First-principles data

Calculations on the reaction O-[C4H12NSi]* + Hf(OiPr)4 → O-Hf(OiPr)3* + [C4H12NSi]OiPr (Hf(OiPr)4 = tetraisopropoxohafnium) at a full inhibitor layer of bis(dimethylamino)dimethylsilane (bound by SiMe2(NMe2)2 + H* → SiC4H12N* + C2H7N; 1.7 per nm²) on amorphous HfO2 surface bearing 6.7 OH groups per nm² (1.19 nm² cell, gas at 10 Pa) with transition-state theory on ωB97M-V//r2SCAN+rVV10 (remark: not checked against measurements; crowded by its periodic images; one patch of a glass that a learned potential made; with estimated vibrations) yield a log10 of the net rate per site in s⁻¹, ignoring competing reactions (150 °C) of -13.3, a log10 of the net rate per site in s⁻¹, ignoring competing reactions (250 °C) of -11.7 and a log10 of the net rate per site in s⁻¹, ignoring competing reactions (350 °C) of -10.5.
Calculations on the reaction Si(NCO)4 → Si(NCO)3* + NCO* at a full inhibitor layer of aniline (bound by aniline → C6H6N* + ½ H2; 5.4 per nm²) on bare copper(111) (1.48 nm² cell, gas at 10 Pa) with transition-state theory on optB88-vdW//r2SCAN+rVV10 (remark: not checked against measurements; a surface atom is drawn up, over an unknown barrier; from a constrained structure, not a true saddle; its electronic state is in doubt; the final products' energy is unknown; with estimated vibrations) yield a log10 of the net rate per site in s⁻¹, ignoring competing reactions (150 °C) of -33.3, a log10 of the net rate per site in s⁻¹, ignoring competing reactions (250 °C) of -27.3 and a log10 of the net rate per site in s⁻¹, ignoring competing reactions (350 °C) of -23.3.
Calculations on the reaction Si-H* + Hf(MeCp)2Me(OMe) → Si-OMe* + HfH(MeCp)2Me (Hf(MeCp)2Me(OMe) = methoxo(methyl)bis(methylcyclopentadienyl)hafnium) on SiO2(101) in the α-cristobalite phase functionalized with Si-H groups at 4.9 nm⁻² (1.63 nm² cell, gas at 10 Pa) with transition-state theory on HSE06-D3(BJ)//r2SCAN+rVV10 (remark: r2SCAN+rVV10 missed its lab check on sticking probabilities; a lower path may exist) yield a log10 of the net rate per site in s⁻¹, ignoring competing reactions (150 °C) of -9.7, a log10 of the net rate per site in s⁻¹, ignoring competing reactions (250 °C) of -8.7, a log10 of the net rate per site in s⁻¹, ignoring competing reactions (350 °C) of -8.0 and a log10 of the net rate per site in s⁻¹, ignoring competing reactions (450 °C) of -7.4.
Calculations on the reaction CCTBA → Co2(CO)6* + C6H10* (CCTBA = dicobalt hexacarbonyl tert-butylacetylene) at a full inhibitor layer of butanethiol (bound by BuSH → C4H9S* + ½ H2; 5.6 per nm²) on TiN(100) (clean surface) (1.78 nm² cell, gas at 10 Pa) with transition-state theory on r2SCAN+rVV10 (remark: not checked against measurements; a structure isn't fully relaxed; a surface atom is drawn up, over an unknown barrier; from a constrained structure, not a true saddle; its electronic state is in doubt; the final products' energy is unknown; the reference layer relaxed to a lower form; with estimated vibrations) yield a log10 of the net rate per site in s⁻¹, ignoring competing reactions (150 °C) of -78.3, a log10 of the net rate per site in s⁻¹, ignoring competing reactions (250 °C) of -63.7 and a log10 of the net rate per site in s⁻¹, ignoring competing reactions (350 °C) of -53.8.